DFT results

HSE06 predicts that the (010) Ba3Pd2Cu2 surface in No. 12 (film 4.4 angstroms in thickness) has a computed band-gap energy of 0.00 eV. HSE06 predicts that Ru2SnPb3 in No. 42 has a computed band-gap energy of 0.00 eV. HSE12 gives BaSr3Sn2O8 in No. 38 a computed band-gap energy of 4.98 eV. HISS predicts that the (101) WMo8 surface in No. 139 (film 8.9 angstroms in thickness) has a computed band-gap energy of 0.00 eV. r²SCAN predicts that a two-dimensional (2D) nanosheet of BeTlSbCl6 in No. 143 (N = 2 layers) has a computed band-gap energy of 2.90 eV. HSE06 gives the (100) LaGa3Al surface in No. 107 (film 4.5 angstroms in thickness) a computed band-gap energy of 0.00 eV. HSE12s predicts that WPd4 in No. 166 has a computed band-gap energy of 0.00 eV. MS1 predicts that a two-dimensional (2D) nanosheet of YInI6 in No. 5 (N = 3 layers) has a computed band-gap energy of 2.14 eV.